Computed values

Q: What does ωB97M-V//ωB97X-D3(BJ) give for the gas-phase dissociation BH2(OiPr)⁺ → BH2⁺ + OiPr (remark: not checked against measurements)?
A: The dissociation energy at 0 K is 4.29 eV.

Task: estimate the ωB97M-V//ωB97X-D3(BJ) result for bond cleavage in isolated CoBr(CO)2⁻ giving CoBr(CO)⁻ + CO (remark: not checked against measurements; unsure, as CCSD(T) disagrees; spin-contaminated).
Answer: dissociation energy at 0 K 0.76 eV

Q: What does ωB97M-V//ωB97X-D3(BJ) give for NH2⁻ loss from YBr2(NH2)⁻ to form YBr2 in the gas phase (remark: not checked against measurements)?
A: The dissociation energy at 0 K is 4.75 eV.

Q: What does ωB97M-V//ωB97X-D3(BJ) give for the gas-phase reaction SnH3I⁻ → SnH2I⁻ + H (remark: not checked against measurements)?
A: The dissociation energy at 0 K is 1.33 eV.

Q: What does ωB97M-V//ωB97X-D3(BJ) give for the gas-phase dissociation TiCl3(OtBu)⁻ → TiCl2(OtBu)⁻ + Cl (remark: not checked against measurements)?
A: The dissociation energy at 0 K is 4.84 eV.

Task: estimate the ωB97M-V//ωB97X-D3(BJ) result for the dissociation of gaseous SiCl2(C2H4)⁺ into SiCl(C2H4) and Cl⁺ (remark: not checked against measurements).
Answer: dissociation energy at 0 K 9.02 eV

Q: What does ωB97M-V//ωB97X-D3(BJ) give for the dissociation of gaseous TiF3(NH3)⁺ into TiF2(NH3) and F⁺ (remark: not checked against measurements)?
A: The dissociation energy at 0 K is 16.22 eV.

Q: What does ωB97M-V//ωB97X-D3(BJ) give for the gas-phase dissociation SiF3(NHtBu)⁻ → SiF3⁻ + NHtBu (remark: not checked against measurements; the ion is at best metastable; a dipole-bound anion wouldn't show in this basis)?
A: The dissociation energy at 0 K is 1.54 eV.

Q: What does ωB97M-V//ωB97X-D3(BJ) give for the gas-phase dissociation CH2FCH2⁻ (in loosely held pieces) → CH2FCH⁻ (as loosely held pieces) + H (parent molecule: 2-fluoroethyl radical) (remark: not checked against measurements)?
A: The dissociation energy at 0 K is 4.42 eV.

Q: What does ωB97M-V//ωB97X-D3(BJ) give for the dissociation of gaseous TiF(OH)⁺ into Ti(OH) and F⁺ (remark: not checked against measurements; a ground state's spin is unsure)?
A: The dissociation energy at 0 K is 16.75 eV.

Task: estimate the ωB97M-V//ωB97X-D3(BJ) result for the gas-phase reaction WCl5(AsH3)⁻ → WCl4(AsH3)⁻ + Cl (remark: not checked against measurements; far from the other functionals).
Answer: dissociation energy at 0 K 3.77 eV

Task: estimate the ωB97M-V//ωB97X-D3(BJ) result for the gas-phase dissociation TaCl4(OPh)⁻ → TaCl3(OPh) + Cl⁻ (remark: not checked against measurements).
Answer: dissociation energy at 0 K 2.62 eV

Q: What does ωB97M-V//ωB97X-D3(BJ) give for the gas-phase dissociation AcOnBu⁺ (rearranged) → CH3C(O)OCH2⁺ + nPr (parent molecule: butyl acetate) (remark: not checked against measurements)?
A: The dissociation energy at 0 K is 2.00 eV.

Task: estimate the ωB97M-V//ωB97X-D3(BJ) result for the gas-phase dissociation SnMe3⁺ → SnMe2⁺ + CH3 (remark: not checked against measurements).
Answer: dissociation energy at 0 K 3.02 eV

Task: estimate the ωB97M-V//ωB97X-D3(BJ) result for the gas-phase dissociation PdCp(NH2)⁻ (rearranged) → Pd(NH2)⁻ + Cp (remark: not checked against measurements).
Answer: dissociation energy at 0 K 2.73 eV

Task: estimate the ωB97M-V//ωB97X-D3(BJ) result for the gas-phase dissociation Si(O)Me2⁻ → SiMe2⁻ + O (remark: not checked against measurements).
Answer: dissociation energy at 0 K 6.45 eV

Task: estimate the ωB97M-V//ωB97X-D3(BJ) result for the gas-phase dissociation GaMe2(tBu)⁺ → GaMe(tBu) + CH3⁺ (remark: not checked against measurements).
Answer: dissociation energy at 0 K 5.43 eV

Q: What does ωB97M-V//ωB97X-D3(BJ) give for the gas-phase dissociation LuF2⁻ → LuF + F⁻ (remark: not checked against measurements)?
A: The dissociation energy at 0 K is 3.77 eV.

Task: estimate the ωB97M-V//ωB97X-D3(BJ) result for the gas-phase dissociation PhNO2⁻ → C6H4NO2 (SMILES O=[N+]([O-])c1[c]cccc1) + H⁻ (parent molecule: nitrobenzene) (remark: not checked against measurements).
Answer: dissociation energy at 0 K 5.25 eV

Q: What does ωB97M-V//ωB97X-D3(BJ) give for the gas-phase dissociation Ta(NtBu)(NEtMe)2⁺ (rearranged) → Ta(NtBu)(NEtMe)⁺ (rearranged) + NEtMe (remark: not checked against measurements)?
A: The dissociation energy at 0 K is 4.11 eV.

Q: What does ωB97M-V//ωB97X-D3(BJ) give for the gas-phase dissociation InMe2(OPh)⁻ → InMe(OPh)⁻ + CH3 (remark: not checked against measurements)?
A: The dissociation energy at 0 K is 1.41 eV.

Task: estimate the ωB97M-V//ωB97X-D3(BJ) result for the gas-phase dissociation Sn(hmds)2⁺ → Sn(hmds) + hmds⁺ (rearranged) (hmds: bis(trimethylsilyl)amido) (remark: not checked against measurements).
Answer: dissociation energy at 0 K 1.64 eV

Task: estimate the ωB97M-V//ωB97X-D3(BJ) result for the unimolecular decomposition of the free BOF2 cation to F + BOF⁺ (remark: not checked against measurements).
Answer: dissociation energy at 0 K 2.93 eV

Q: What does ωB97M-V//ωB97X-D3(BJ) give for the dissociation of gaseous InCl3(OH2)⁺ into InCl2(OH2) and Cl⁺ (remark: not checked against measurements)?
A: The dissociation energy at 0 K is 6.52 eV.